Calculated properties

* HfZrO4 (Pc), Sc on Hf's site next to Ta on Hf's site, polar orthorhombic phase, Hf and Zr in alternate (001) planes, charge 0, atom: Ta with 7 O at 1.94 to 2.21 Å, part of the defect: r2SCAN ΔSCF (remark: such values missed their lab check, which had only other elements; the frozen core may make Ta's shifts 10 to 20% too large) Ta 4f BE shift referenced to the tantalum-on-hafnium defect with charge +1 -0.19 eV, initial-state component of the Ta 4f XPS chemical shift, referenced to tantalum substituting for hafnium in the +1 charge state -0.20 eV, final-state component of the Ta 4f CLS (vs. Ta_Hf with q = +1) 0.01 eV
* amorphous phase of TiO2, one triplet O2 molecule, at one cell's bottleneck, in a ring of 5 Ti and 5 O atoms, centred 1.63 Å from the nearest atom of the undisturbed glass, closest contact O to O 2.26 Å: r2SCAN+rVV10 (remark: a learned potential made the glass; bonds of the glass change; the search can miss sites where the gas takes an electron or reacts) hop length 5.2 Å, maximum net host-atom displacement Δr_max for the jump 0.6 Å, single-jump Ea from the less stable side (coarser settings) 1.26 eV, diffusion barrier of that individual hop from its more stable site, with coarser settings 2.26 eV
* amorphous In-Ga-Zn oxide (In:Ga:Zn = 2:1:1), O atom (bonded to 3 In and 1 Zn; 3.64 Å from the defect) at interstitial H (charge +1; as a hydroxyl; nearest metals In at 2.5 Å, In at 2.5 Å, Ga at 2.5 Å, Ga at 2.5 Å and In at 2.9 Å): HSE06 on r2SCAN geometries (remark: such values missed their lab check; a learned potential made the glass) NQCC C_Q for ¹⁷O -2.38 MHz
* amorphous phase of Hf2Si2O5N2, reaction Hf-O + NH3 → Hf-NH2 + H-O of one molecule with one Hf-O bond, breaking one 2.02 Å bond, chosen for its low saddle-point energy, between an attacked Hf with 6 O ligands and a leaving O linking 2 Hf at an angle of 104°: transition-state theory on r2SCAN+rVV10 (remark: not checked against measurements; a learned potential made the glass; other bonds change too; includes the molecule's move from another atom, where it may react more easily; rough, as the saddle's unstable mode wasn't resolved; no tunnelling or back reaction) log10(A/s⁻¹) at 25 °C (ZPE term included in A) 14.2, log10(A/s⁻¹) at 400 °C (ZPE term included in A) 13.5, log10(A/s⁻¹) at 900 °C (ZPE term included in A) 13.3
* ScCp3 adsorbed on Al/Sc-terminated Al3Sc(111) precovered with 2.5 CH3CH(CH2)CH3 per nm², A = 2.03 nm²: rev-vdW-DF2 total net Bader charge summed over the adsorbate atoms -0.25 e, ΔΦ (after minus before adsorption) -0.59 eV, upper end of the adsorbate's harmonic vibrational spectrum 3160 cm^-1
* outward hopping of atomic O at the Ir(100) facet, initial state: most stable subsurface site down to 2.15 Å, final state: most stable surface site, 1.7 O atoms nm⁻²: r2SCAN+rVV10 on rescaled rev-vdW-DF2 geometries (remark: the same calculation in rev-vdW-DF2 missed its lab check; the real surface reconstructs, unlike this one) Ea (overall, without ZPE) 0.14 eV
* SiMe3Cl adsorbed on chlorinated α-Al2O3(0001), with 5.1 terminal Cl and 5.1 bridging OH per nm², adsorbed without dissociation, 0.73/nm²: rev-vdW-DF2//r2SCAN+rVV10 (remark: not checked against measurements) ΔE_ads (negative means binding) -0.32 eV
* solid Cr(C11H14)(CO)3 (C11H14 has SMILES CC1Cc2ccccc2C1C), molecular crystal, space group P212121, 4 formula units per primitive cell: r2SCAN-D4//rev-vdW-DF2 (remark: the same calculation in rev-vdW-DF2 missed its lab check on differences between like compounds) E_sub (no ZPE or thermal corrections) 106.9 kJ mol⁻¹, enthalpy of sublimation at 298 K 101.1 kJ mol⁻¹, DFT-D4 dispersion term in the electronic sublimation energy 59.0 kJ mol⁻¹
* p(2×2)-reconstructed Si(100) slab (initially adsorbate-free, tilted dimers) with F added at a surface density of 5.1 nm⁻², recoil ejection of SiF from the surface, 8.243 eV of recoil energy imparted along the outward normal to the entire SiF moiety, attached via 3 Si–Si bonds with its Si lying 1.51 Å beneath the topmost atom, 1.18 nm² simulation cell, 0 K, single run: r2SCAN molecular dynamics surface-normal KE of SiF at 109.4 fs 0.83 eV, surface-normal KE of SiF at 135.55 fs 0.59 eV
* diamond (C), Zr at a substitutional site, charge -1, spin 1/2, about D2d symmetry, nucleus: C with 4 C at 1.48 to 1.57 Å, 2.61 Å from the atom with the most spin, mean of 8 alike: r2SCAN on HSE06 geometries net unpaired spin inside the atomic Voronoi polyhedron 0.016 electrons
* hydroxylated (101) face of α-cristobalite SiO2 with 4.9 OH nm⁻² present as single silanols, band of the bend of OH bonded to Si (mixed with the rock of CH3 bonded to Si; Si-O stretch of OH bonded to Si; 2 modes per cell) at the reacting site after the step O-H* + SiMe3(NMe2) → O-SiMe3* + HNMe2, simulation cell of 1.6 nm²: r2SCAN+rVV10 (remark: not checked against measurements; the product may have lower forms) IIR per cell (E ⊥ surface) 180 km/mol
* β-Ga2O3 (C2/m), Fe on Ga's site next to In on Ga's site, charge 0, spin 5/2, on the Ga site with 6 O at a mean 2.00 Å and the Ga site with 6 O at a mean 2.00 Å, about C1 symmetry, nucleus: O with 2 Ga at 1.84 Å and 1 Fe at 1.97 Å, 1.97 Å from the atom with the most spin: HSE06 hybrid DFT a_iso(¹⁷O) -15.8 MHz, ¹⁷O anisotropic hfi parameter (A∥ − a)/2 -1.93 MHz, ¹⁷O quadrupolar coupling constant CQ 6.01 MHz, η_EFG 0.14, net unpaired spin inside the atomic Voronoi polyhedron 0.104 electrons, local s-channel spin population (PAW-sphere projection) 0.009 electrons
* baddeleyite-type HfO2, defect pair of a Cu interstitial and Hf-site Sc, net spin moment: 0 μB for charge 0, 1 μB for charge -1, metastable defect configuration for charge 0: HSE06 + one-dimensional multiphonon theory (remark: one charge is never the lowest (negative U); from an extrapolated curve; such values missed their lab check badly, and real capture can be far faster) σn (direct multiphonon, 300 K, q = 0) 6.7e-15 cm², σn (direct multiphonon, 150 K, q = 0) 5.2e-15 cm², σn (direct multiphonon, 450 K, q = 0) 7.7e-15 cm², electron capture coefficient Cn at 300 K by direct multiphonon capture, initial charge state 0 6.2e-08 cm³/s, local Arrhenius activation energy of the electron-capture cross-section σn at about 300 K, trap charge 0 before capture 0.01 eV
* otherwise hydrogen-covered (0001) face of 4H-SiC with bilayer steps, reaction GeH4(g) → GeH3* + H* (dissociative adsorption) at two neighbouring atoms of a step's edge (bare C and bare C), surface supercell of 2.62 nm²: rev-vdW-DF2//r2SCAN+rVV10 (remark: not checked against measurements) E_ads of the unreacted molecule (negative = bound) -0.22 eV, reaction energy relative to the separated reactants -3.68 eV
* amorphous In-Ga-Zn oxide (In:Ga:Zn = 3:2:1), In atom (bonded to 5 O; 3.20 Å from the defect) at an O vacancy (charge 0; the missing O was bonded to 3 In and 1 Zn; nearest metals In at 1.9 Å, Zn at 1.9 Å, In at 2.1 Å, In at 3.2 Å and Zn at 3.5 Å): r2SCAN meta-GGA (remark: such values missed their lab check, which had only other elements; a learned potential made the glass; it may ionize in a larger cell) C_Q(¹¹⁵In) 321 MHz, quadrupolar asymmetry 0.35
* Ru(10-10) slab, initially bare, with N surface coverage of 2.2 atoms per square nanometre, reaction 1/2 N2(g) → N(surface), cell area 0.92 nm²: RPBE//r2SCAN+rVV10 (remark: r2SCAN+rVV10 missed its lab check; r2SCAN+rVV10's magnetism here may be an artefact) mean differential reaction energy over the range from zero to this coverage -0.31 eV, average ΔE of reaction over the coverage range from 1.1 per nm² to the present coverage -0.33 eV
* amorphous oxide of In and Zn in the atomic ratio 1:1, O atom (bonded to 1 In and 3 Zn; 3.21 Å from the defect) at an O vacancy holding one H (charge +1; as H on metal; the missing O was bonded to 2 In and 2 Zn; nearest metals Zn at 1.9 Å, In at 2.1 Å, In at 2.2 Å, Zn at 2.3 Å and Zn at 3.0 Å): r2SCAN meta-GGA (remark: such values missed their lab check; a learned potential made the glass) NQCC C_Q for ¹⁷O 2.86 MHz, quadrupolar asymmetry 0.40
* Si–O bond cleavage in SiF3-OAl(OH)2(H2O) (aluminum silicate cluster model) by OH⁻ in aqueous solution, associative pathway, 3 additional explicit waters, etchant concentration 1 mol/L: PBE0-D3(BJ)/SMD//B3LYP-D4 (remark: this method missed its lab check; the change with temperature is unreliable; rough, as its top isn't a saddle; the metal has fewer neighbors than in many solids, so may react far more easily than its film; the metal may hold too few waters; forms with a further bridge, which can be much lower, were left out) per-bond log10 TST rate (rate in s⁻¹) for 1 M etchant at T = 80 °C 8.0
* the reaction Mo(CH2CHCH2)Cp(CO)2* → Mo(CH2CHCH2)Cp(CO)* + CO* on Mo(321) precovered with 10.8 H per nm², 1.67 nm² cell: harmonic transition-state theory on optB88-vdW//rev-vdW-DF2 (remark: the same calculation in rev-vdW-DF2 missed its lab check on clean surfaces' barriers; an adsorbate's ring lies on the surface, and has nearly left its metal; the saddle has no imaginary mode on a rigid slab; may be too fast, as any rise to the separated fragments isn't counted) log10 of the rate constant of the forward reaction in s⁻¹ at 200 °C 11.8, log10 of the rate constant of the forward reaction in s⁻¹ at 300 °C 12.2, log10 of the rate constant of the forward reaction in s⁻¹ at 400 °C 12.4
* NH2/NH-terminated β-Si3N4(0001) with 6.0 NH2 nm⁻² and 6.0 NH nm⁻², Cl atom (in BClH3N2; bonded to B; accepting an H bond from N) of the adsorbed product of the step N-BCl2* + N2H4 → N-BCl(NHNH2)* + HCl (earlier: BCl3 binds at N-H and loses Cl as HCl), surface coverage 0.67 nm⁻²: r2SCAN ΔSCF on r2SCAN+rVV10 geometries (remark: not checked against measurements; the product may have lower forms) EB(Cl 2p3/2) − EB(Cl 2p3/2, Cl bonded to B in BCl3 gas) -3.00 eV, initial-state contribution to the Cl 2p3/2 core-level shift relative to Cl bonded to B in gas-phase BCl3 -1.87 eV, electronic relaxation part of the chlorine 2p3/2 XPS shift, referenced to Cl attached to B in BCl3 vapour -1.13 eV
* CdF2(111) slab, reaction Cd* + 2 F* + 2 HNMe2(g) → Cd vacancy + Cd(NMe2)2(g) + 2 HF(g) at a top Cd atom (originally bonded to 7 F), cell area 1.50 nm²: r2SCAN+rVV10 (remark: this method missed its lab check on which materials etch) energy change of the overall reaction per etched atom 6.11 eV
* NH2O⁻-mediated Si–Ge bond scission in the SiGe model cluster Si(GeH3)2(OH)-GeH3 in water, associative pathway, 3 additional explicit waters, etchant concentration 1 mol/L: ωB97M-V/SMD//B3LYP-D4 (remark: this method missed its lab check; the change with temperature is unreliable; ωB97M-V's barriers for Ge and SiGe are far above those from measured etch rates) Gibbs free energy barrier at 80 °C (largest rise from the reactants or any preceding minimum) 41.3 kJ mol⁻¹, per-bond log10 TST rate (rate in s⁻¹) for 1 M etchant at T = 80 °C 6.8
* reaction of RuF5 with Si2Cl6 to form Ru(SiCl3)F4 and SiCl3F in the gas phase: PBE0-D3(BJ) on a saddle from the learned potential OrbMol-v2 (remark: not checked against measurements; DFT didn't confirm this saddle) transition-state electronic energy relative to the separated reactants (quartet path, step 1 of 2) -13.2 kJ/mol, transition-state electronic energy relative to the separated reactants (quartet path, step 2 of 2) -84.4 kJ/mol
* Ti diffusion along the coincidence interface of Rh(111) with Si-terminated 3C-SiC(111), 4:3 surface unit cells, twist angle 30°, in-plane strain in SiC of 0.7% and 0.7%: r2SCAN meta-GGA (remark: this method missed its lab check; an idealized interface) excess energy of Ti on a substitutional site over the most favorable Ti configuration there 0.00 eV, relative energy of the substitutional Ti–vacancy pair on Rh sites, referenced to the most stable Ti state there 1.25 eV